LAK on r2SCAN geometries predicts that MgZnO₂, Pmc2₁ phase, with 12.5% of Zn replaced by Ce (2.6 × 10^21 cm^-3) (ordered alloy, periodic array of neutral dopants, at the undoped r2SCAN lattice, no spin-orbit coupling) (remark: not checked against measurements) has a Ce-projected weight of the conduction-band edge of 5.9 % and a CBM exchange splitting ΔE_ex (minority − majority) of 0.051 eV.